Simulation summary

Calculations on orthorhombic ordered Cs0.5Rb0.5Te in Pmc2_1 with DFT-HSE06 yield a longest distance from Rb to its first shell of neighbours of 4.324 Å.

Calculations on RbLi2BiBr3Cl3 in P1 with DFT-r2SCAN yield a longest distance from Rb to its first shell of neighbours of 3.583 Å.

Calculations on RbKPdBr4 in Pmmm with DFT-r2SCAN yield a longest distance from Rb to its first shell of neighbours of 3.512 Å.

Calculations on monoclinic Rb2CuAgZn2Se4 in C2/m (uniaxially strained by -1.6% along [100]) with DFT-r2SCAN yield a longest distance from Rb to its first shell of neighbours of 4.492 Å and a mean transverse strain of 0.472 %.

Calculations on monoclinic RbNaMgO2 in C2/c (biaxially strained by -1.5% in the (001) plane) with DFT-r2SCAN yield a longest distance from Rb to its first shell of neighbours of 3.251 Å and a strain normal to the (001) plane of 1.206 %.

With DFT-r2SCAN, we obtain for monoclinic ordered Cs0.5Rb2.5AuBr2 in C2/m (biaxially strained by -1.5% in the (001) plane) a longest distance from Rb to its first shell of neighbours of 3.507 Å and a strain normal to the (001) plane of 1.796 %.